β-TiLi₂O₃
functional: r2SCAN meta-GGA
highest polar longitudinal frequency: 773 cm-1

GaInNiO₄ in No. 74
functional: r2SCAN+U and HSE06
highest polar longitudinal frequency: 691 cm-1

BaSrO₄ in No. 12
functional: r2SCAN meta-GGA
highest polar longitudinal frequency: 388 cm-1

Ba₂SiP₂ in No. 14
functional: r2SCAN and r2SCAN+rVV10
highest polar longitudinal frequency: 526 cm-1

hexagonal antiperovskite BiBa₃N
functional: r2SCAN and r2SCAN+rVV10
highest polar longitudinal frequency: 386 cm-1

PdY₂SrO₅ in No. 127
functional: r2SCAN meta-GGA
remark: has imaginary modes
highest polar longitudinal frequency: 747 cm-1

CrAl₃S₆ in No. 146
functional: r2SCAN and HSE06
highest polar longitudinal frequency: 453 cm-1

Fe₂Sr₃O₄Cl₂ in No. 139
functional: r2SCAN+U and HSE06
highest polar longitudinal frequency: 601 cm-1

VZrO₄ in No. 12
functional: r2SCAN+U and HSE06
highest polar longitudinal frequency: 1025 cm-1

SiP in No. 12
functional: r2SCAN and r2SCAN+rVV10
highest polar longitudinal frequency: 547 cm-1

Li₂B₁₀H₁₀ in No. 181
functional: r2SCAN meta-GGA
highest polar longitudinal frequency: 2595 cm-1

MgPd3O6 in Cmmm
functional: r2SCAN meta-GGA
highest polar longitudinal frequency: 731 cm-1

Nd₄N₂Se₃ in No. 15
functional: r2SCAN meta-GGA
highest polar longitudinal frequency: 561 cm-1

ScVO3 in R-3
functional: r2SCAN+U and HSE06
highest polar longitudinal frequency: 729 cm-1

Al₂GeTe in No. 122
functional: r2SCAN and r2SCAN+rVV10
highest polar longitudinal frequency: 404 cm-1

ScSr₂SbO₆ in No. 12
functional: r2SCAN meta-GGA
highest polar longitudinal frequency: 765 cm-1

CrV2MoO6 in R3
functional: r2SCAN+U and HSE06
highest polar longitudinal frequency: 701 cm-1

IrP2 in P21/c
functional: r2SCAN meta-GGA
highest polar longitudinal frequency: 484 cm-1

Zn4B6O13 in I-43m
functional: r2SCAN meta-GGA
highest polar longitudinal frequency: 1180 cm-1

full-Heusler CrFe₂Si
functional: r2SCAN and PBEsol+U
highest polar longitudinal frequency: 457 cm-1

TaInSr₂O₆ in No. 12
functional: r2SCAN meta-GGA
highest polar longitudinal frequency: 742 cm-1

InPO₄ in No. 62
functional: r2SCAN meta-GGA
highest polar longitudinal frequency: 1193 cm-1

Bi₂AsS₂ in No. 12
functional: r2SCAN and r2SCAN+rVV10
highest polar longitudinal frequency: 302 cm-1

SnGaAgSe₄ in No. 82
functional: r2SCAN and r2SCAN+rVV10
highest polar longitudinal frequency: 261 cm-1